Relaxed structures from a DFT study of SiH3 adsorbed on Mo(321) precovered with 5.4 Si per nm²

They can include metastable forms and reference structures, such as a clean host or a free molecule. Learned potentials proposed many of the starting structures, and made any amorphous part.

A slab (H3Mo66Si7), relaxed in rev-vdW-DF2 with the first 30 atoms held:
76
Lattice="9.9571 0 0 -1.9914 11.1768 0 0 0 25" pbc="T T F"
Mo 0 0 6
Mo 7.966 1.863 6
Mo 5.974 3.726 6
Mo 3.983 5.588 6
Mo 1.991 7.451 6
Mo 0 9.314 6
Mo 2.987 0.532 6.841
Mo 0.996 2.395 6.841
Mo 8.961 4.258 6.841
Mo 6.97 6.121 6.841
Mo 4.978 7.983 6.841
Mo 2.987 9.846 6.841
Mo 5.974 1.065 7.683
Mo 3.983 2.927 7.683
Mo 1.991 4.79 7.683
Mo 0 6.653 7.683
Mo 7.966 8.516 7.683
Mo 5.974 10.379 7.683
Mo 8.961 1.597 8.525
Mo 6.97 3.46 8.525
Mo 4.978 5.322 8.525
Mo 2.987 7.185 8.525
Mo 0.996 9.048 8.525
Mo -0.996 10.911 8.525
Mo 3.983 0.266 9.366
Mo 1.991 2.129 9.366
Mo 0 3.992 9.366
Mo 7.966 5.854 9.366
Mo 5.974 7.717 9.366
Mo 3.983 9.58 9.366
Mo 6.973 0.801 10.184
Mo 4.981 2.658 10.188
Mo 2.978 4.516 10.179
Mo 0.997 6.382 10.182
Mo -0.994 8.247 10.188
Mo 6.974 10.111 10.187
Mo 6.019 5.043 11.045
Mo 0.058 1.329 11.082
Mo 8.025 3.198 11.088
Mo 4.043 6.912 11.076
Mo 2.051 8.783 11.069
Mo 0.055 10.643 11.077
Mo 3.025 1.82 11.921
Mo 1.033 3.701 11.941
Mo -0.972 5.57 11.921
Mo 6.996 7.395 11.915
Mo 5.026 9.275 11.912
Mo 3.026 11.129 11.914
Mo 1.988 6.153 12.634
Mo -0.008 7.986 12.648
Mo 7.945 0.546 12.657
Mo 5.945 2.401 12.658
Mo 3.969 4.279 12.657
Mo 7.954 9.845 12.656
Mo 1.025 1.036 13.638
Mo 8.991 2.866 13.632
Mo 6.972 4.754 13.646
Mo 5.014 6.646 13.617
Mo 3.025 8.501 13.63
Mo 1.039 10.354 13.626
Mo 4.053 1.613 14.31
Mo 2.073 3.474 14.308
Mo 6.033 9.094 14.321
Mo 4.047 10.898 14.31
Mo 0.096 5.339 14.374
Mo 8.018 7.322 14.414
Si 8.845 0.34 15.018
Si 6.857 2.118 14.991
Si 4.834 4.039 15.016
Si 2.881 5.917 14.989
Si 0.916 7.777 14.979
Si -1.085 9.705 15.011
Si 7.963 5.213 15.904
H -0.371 4.998 16.162
H 7.762 6.839 16.215
H 7.552 4.729 17.256

A slab (H3Mo66Si7), relaxed in rev-vdW-DF2 with the first 30 atoms held:
76
Lattice="9.9571 0 0 -1.9914 11.1768 0 0 0 25" pbc="T T F"
Mo 0 0 6
Mo 7.966 1.863 6
Mo 5.974 3.726 6
Mo 3.983 5.588 6
Mo 1.991 7.451 6
Mo 0 9.314 6
Mo 2.987 0.532 6.841
Mo 0.996 2.395 6.841
Mo 8.961 4.258 6.841
Mo 6.97 6.121 6.841
Mo 4.978 7.983 6.841
Mo 2.987 9.846 6.841
Mo 5.974 1.065 7.683
Mo 3.983 2.927 7.683
Mo 1.991 4.79 7.683
Mo 0 6.653 7.683
Mo 7.966 8.516 7.683
Mo 5.974 10.379 7.683
Mo 8.961 1.597 8.525
Mo 6.97 3.46 8.525
Mo 4.978 5.322 8.525
Mo 2.987 7.185 8.525
Mo 0.996 9.048 8.525
Mo -0.996 10.911 8.525
Mo 3.983 0.266 9.366
Mo 1.991 2.129 9.366
Mo 0 3.992 9.366
Mo 7.966 5.854 9.366
Mo 5.974 7.717 9.366
Mo 3.983 9.58 9.366
Mo 6.971 0.796 10.189
Mo 4.97 2.651 10.178
Mo 2.99 4.521 10.178
Mo 0.997 6.386 10.188
Mo -0.993 8.249 10.194
Mo 6.975 10.115 10.19
Mo 8.011 3.186 11.038
Mo 0.06 1.329 11.09
Mo 6.034 5.05 11.064
Mo 4.037 6.922 11.071
Mo 2.043 8.777 11.077
Mo 0.058 10.646 11.09
Mo 1.031 3.693 11.887
Mo -0.965 5.544 11.93
Mo 7.012 7.409 11.912
Mo 5.017 9.27 11.911
Mo 3.028 11.128 11.917
Mo 3.021 1.84 11.95
Mo 3.985 4.301 12.626
Mo 7.94 0.54 12.667
Mo 5.957 2.415 12.66
Mo 1.97 6.112 12.654
Mo -0.019 7.984 12.669
Mo 7.942 9.848 12.662
Mo 8.94 2.906 13.604
Mo 6.987 4.77 13.625
Mo 5.021 6.654 13.612
Mo 3.008 8.486 13.634
Mo 1.029 10.353 13.629
Mo 1.004 1.017 13.667
Mo 4.09 1.609 14.3
Mo 8.044 7.233 14.34
Mo 6.038 9.025 14.316
Mo 4.048 10.91 14.305
Mo 2.119 3.505 14.398
Mo 0.056 5.304 14.398
Si 8.841 0.225 14.997
Si 6.827 2.163 15.016
Si 4.858 4.053 14.983
Si 2.926 5.927 14.987
Si 0.913 7.708 14.998
Si -1.087 9.626 15.007
H 8.163 5.48 15.127
Si 0.224 2.745 15.772
H 1.84 3.112 16.169
H -0.157 2.447 17.185
